{"compound": "CaMgBi3", "space_group": "Pbcm", "method": "r2SCAN+rVV10", "worst-axis ρ0λ [×10⁻¹⁶ Ω m²]": 58.1}
{"compound": "CePt2In", "space_group": "P6_3/mmc", "method": "r²SCAN", "worst-axis ρ0λ [×10⁻¹⁶ Ω m²]": 18.2, "degree of transport spin polarisation [%]": -38}
{"compound": "Th2PuSe3", "space_group": "P-3m1", "method": "r2SCAN+rVV10", "worst-axis ρ0λ [×10⁻¹⁶ Ω m²]": 25.9}
{"compound": "FeRu4Zn2Ge", "space_group": "P4/mmm", "method": "r²SCAN", "worst-axis ρ0λ [×10⁻¹⁶ Ω m²]": 12.9}
{"compound": "Ag2FeF8", "space_group": "P-3m1", "method": "r2SCAN+U", "worst-axis ρ0λ [×10⁻¹⁶ Ω m²]": 854}
{"compound": "V2Pd3", "space_group": "I4/mmm", "method": "r²SCAN", "worst-axis ρ0λ [×10⁻¹⁶ Ω m²]": 22.3}
{"compound": "Y3Ir2AuIn3", "space_group": "P-62m", "method": "r²SCAN", "worst-axis ρ0λ [×10⁻¹⁶ Ω m²]": 19.6}
{"compound": "Fe5NiRh6", "space_group": "Cmmm", "method": "r²SCAN", "worst-axis ρ0λ [×10⁻¹⁶ Ω m²]": 18.3, "degree of transport spin polarisation [%]": 82}
{"compound": "Y4InAlO", "space_group": "Cmcm", "method": "r²SCAN", "worst-axis ρ0λ [×10⁻¹⁶ Ω m²]": 92.7}
{"compound": "NiV2Se5", "space_group": "Cmcm", "method": "r2SCAN+rVV10", "worst-axis ρ0λ [×10⁻¹⁶ Ω m²]": 349}
{"compound": "4H-NbSe2", "space_group": "P-6m2", "method": "r2SCAN+rVV10", "worst-axis ρ0λ [×10⁻¹⁶ Ω m²]": 202, "degree of transport spin polarisation [%]": 31}
{"compound": "SnSb", "space_group": "Cmcm", "method": "r2SCAN+rVV10", "worst-axis ρ0λ [×10⁻¹⁶ Ω m²]": 66.9}